## PtAsTe4 (C2/m)
r2SCAN+rVV10 results
Im ε_inter at ħω = 3 eV: 11
Im ε_inter at ħω = 5 eV: 4.8

## La2Ir3AgSn4 (P-4m2)
DFT-r2SCAN results
Im ε_inter at ħω = 3 eV: 8.8
Im ε_inter at ħω = 5 eV: 8.5

## Ti2IrPdCu2In2 (P-4m2)
DFT-r2SCAN results
Im ε_inter at ħω = 3 eV: 16
Im ε_inter at ħω = 5 eV: 9.3

## TiPd2In2 (Pmmn)
DFT-r2SCAN results
Im ε_inter at ħω = 3 eV: 16
Im ε_inter at ħω = 5 eV: 6.5

## CuAg12Au3 (P4/mmm)
DFT-r2SCAN results
Im ε_inter at ħω = 3 eV: 3.1
Im ε_inter at ħω = 5 eV: 4.3

## MgTiRhIr (F-43m)
DFT-r2SCAN results
Im ε_inter at ħω = 3 eV: 18
Im ε_inter at ħω = 5 eV: 10

## Ir4ZnAl3 (R-3m)
DFT-r2SCAN results
Im ε_inter at ħω = 0.5 eV: 21
Im ε_inter at ħω = 0.75 eV: 17
Im ε_inter at ħω = 1 eV: 13
Im ε_inter at ħω = 1.25 eV: 13
Im ε_inter at ħω = 1.5 eV: 15
Im ε_inter at ħω = 2 eV: 14

## ordered Cu2In0.5Ga0.5 (F-43m)
DFT-r2SCAN results
Im ε_inter at ħω = 3 eV: 10
Im ε_inter at ħω = 5 eV: 7.0